4H-SiC, nitrogen–nitrogen defect pair (N_i–N_i), 4H polytype, charge 0, C1 symmetry, local vibrational mode: the highest of 5 found about its light atoms, shared by the defect's N and N by PBEsol at r²SCAN's lattice => harmonic wavenumber 1312 cm⁻¹